First-principles data

Task: estimate the HSE06-D3(BJ) on r²SCAN+rVV10 geometries result for α-In2Se3-structured In2S3 bilayer, face to face through the fourfold sides, AcBbA BcCaB → AcBbA CaAbC sliding (1 GPa pressure applied perpendicular to the layers, first letter is the lowest site, anion sites in capitals) (remark: not checked against measurements; a layer's own planes slip at some shifts, so it may keep its form only by symmetry).
Answer: change in the electrostatic potential offset (upper vacuum plateau minus lower) -55.6 mV and switchable P_2D (half the absolute change in vertical dipole per area) 0.246 pC/m